r²SCAN+U gives TlSn2VF8 in P-1 a magnetization of 0.12 T.
r²SCAN gives FePt3Rh in Cmcm, #63 a magnetization of 0.86 T and a spin polarisation at the Fermi level of 15 %.
r²SCAN gives ordered Zr0.5Ti0.5Mn2 in R3m, #160 a magnetization of 0.50 T and a spin polarisation at the Fermi level of 36 %.
r²SCAN gives CCr2Pd in R3m, #160 a magnetization of 0.037 T and a spin polarisation at the Fermi level of 3 %.